{"formula": "bare W(110)", "case": "reaction [C4H9S]* + WCl5 → Cl* + [C4H9S]WCl4 at a full inhibitor layer of butanethiol (bound by BuSH → C4H9S* + ½ H2; 6.1 per nm²), 1.48 nm² cell", "xc": "r2SCAN+rVV10", "remark": "an inhibitor lifts off the surface, over an unknown barrier; includes a rearrangement of the surface", "atoms-in-molecules (AIM) charge of the reacting S atom at the transition state [e]": -0.41, "atoms-in-molecules (AIM) charge of the reacting Cl atom at the transition state [e]": -0.66}
{"formula": "Cu2O(100) with 5.6 bridging OH per nm² (a model of copper's native oxide), carrying the product of CoCp(CO)2 → C7H4CoO2* + H* (by C-H scission)", "case": "reaction Co(CO)2(C5H4)* + H2 → Co(CO)(C5H4)(H2)* + CO (with the co-reactant's H-H bond parted), 1.43 nm² cell, gas at 10 Pa", "xc": "transition-state theory on r2SCAN+rVV10", "remark": "not checked against measurements; a higher saddle may lie on the way; a spin crossing wasn't calculated; an approximate top, which may be no true saddle; its electronic state is in doubt; the precursor's own reaction is doubtful; with estimated vibrations", "Arrhenius activation energy at 250 °C, relative to the adsorbed state [eV]": 1.72, "log10 of the prefactor of the reaction from the adsorbed state in s⁻¹ at 250 °C": 12.1, "common logarithm of the forward reaction rate coefficient (per second, from the adsorbed state) at 250 °C": -4.4, "log10(k_rev/s⁻¹) at 250 °C": 3.8, "log10 of the reactive uptake coefficient at 250 °C": -17.5}
{"formula": "a-SiO2 with a surface OH coverage of 4.1 per nm²", "case": "reaction O-[C5H10F3Si]* + MoCl5 → O-MoCl4* + [C5H10F3Si]Cl at a full inhibitor layer of (dimethylamino)dimethyl(3,3,3-trifluoropropyl)silane (bound by SiMe2(C2H4CF3)(NMe2) + H* → SiC5H10F3* + C2H7N; 2.1 per nm²), less one molecule per cell,, 1.45 nm² cell, gas at 10 Pa", "xc": "transition-state theory on HSE06-D3(BJ)//r2SCAN+rVV10", "remark": "not checked against measurements; one patch of a glass that a learned potential made; the slab has a lower form; with estimated vibrations", "common logarithm of the forward reaction rate coefficient (per second, from the adsorbed state) at 400 °C": -5.4}
{"formula": "TiN(111), with a full layer of O in the places of the next N, and H on one O in three", "case": "reaction O-[C6H11]* + Hf(NMe2)4 → O-Hf(NMe2)3* + [C6H11]NMe2 (Hf(NMe2)4 = tetrakis(dimethylamido)hafnium) at a full inhibitor layer of 3-hexyne (bound by hexyne + H* → C6H11*; 3.1 per nm²), less one molecule per cell,, 1.62 nm² cell, gas at 10 Pa", "xc": "transition-state theory on rev-vdW-DF2//r2SCAN+rVV10", "remark": "not checked against measurements; a surface atom is drawn up, over an unknown barrier; from a constrained structure, not a true saddle; other bonds change too; with estimated vibrations", "common logarithm of the forward reaction rate coefficient (per second, from the adsorbed state) at 250 °C": -24.7}